DD-PBE0 on HSE06 geometries predicts that mercury at the germanium position (Hg_Ge) in argutite (germanium oxide) (charge 0, spin 1, about D2h symmetry) has a total spin population on the Ge atoms of -0.01 electrons, a total spin population on the Hg atoms of 0.53 electrons and a total spin population on the O atoms of 1.47 electrons.
DFT-HSE06 predicts that Ge on Si's site next to Sn on Si's site in alpha-quartz SiO2 (P3221) (charge -1, spin 1/2, about C1 symmetry) (remark: a lower, rearranged state exists) has a total spin population on the Ge atoms of 0.01 electrons, a total spin population on the O atoms of 0.56 electrons, a total spin population on the Si atoms of 0.01 electrons and a total spin population on the Sn atoms of 0.41 electrons.